Calculated properties

Cs₃Ca₂Br₇ (I4/mmm) / r2SCAN+rVV10 / valence-band separation Ev1 − Ev2: 0.00 eV
Sc₄GaGeC₂ (P6̄m2) / r²SCAN / mean energy of the filled germanium 4s states measured from the Fermi level: -7.86 eV / number of electrons in occupied 4p states per Ge atom: 2.9 / mean energy of the filled germanium 4p states measured from the Fermi level: -1.93 eV / number of electrons in occupied 2p states per C atom: 3.5 / mean energy of the filled carbon 2p states measured from the Fermi level: -1.77 eV
NaNd₂IrO₆ (P2₁/c) / r²SCAN / shear modulus: 56.2 GPa / E: 147 GPa / negative ratio of transverse to axial strain: 0.31 / crystal density: 7.69 g/cm³ / bulk modulus under hydrostatic loading: 126 GPa / Ranganathan–Ostoja-Starzewski anisotropy index: 0.29
Rb₄IO₆ (R3̄c) / r²SCAN / average Bader charge of Rb: 0.86 e / average Bader charge of I: 3.59 e / average Bader charge of O: -1.17 e
ordered VW₂.₅Mo₀.₅ (Pbam) / r²SCAN / density of states at the Fermi level with spin-orbit coupling: 0.38 per eV per atom
C12H14O4Zn (Cc) / r2SCAN+rVV10 shifted to the HSE06 gap / refractive index at 589 nm in a direction 38° from the a axis: 1.62 / index of refraction along b at a wavelength of 589 nm: 1.68 / refractive index at 39° from [001] at a wavelength of 589 nm: 1.70
SrCuZn₂ (R3̄m) / r²SCAN / interband imaginary permittivity ε″ at 3 eV: 3.6 / interband imaginary permittivity ε″ at 5 eV: 5.5
NbNiRhPt (I4̄m2) / r²SCAN / distance between the nearest niobium and platinum atoms: 2.71 angstrom / distance between the nearest niobium and rhodium atoms: 2.71 angstrom / distance between the nearest nickel and rhodium atoms: 2.71 angstrom
CuNi₂GeO₆ (R3) / r2SCAN+U / stiffness coefficient c15: 13.6 GPa
LaRuF₆ (Fm3̄m) / r²SCAN / largest on-site spin moment (sphere-integrated): 0.64 μ_B
NiIrCl₆ (P3̄1c) / HSE / calculated band gap: 0.5 eV
LaBiO₃ (C2/c) / r²SCAN / K/G: 2.39 / speed of longitudinal sound waves: 3.36 km s⁻¹ / transverse sound velocity: 1.74 km s⁻¹ / average elastic wave velocity vm: 1.95 km s⁻¹ / Debye temperature (ΘD): 217 K / glass limit of κ_lat: 0.53 W m-1 K-1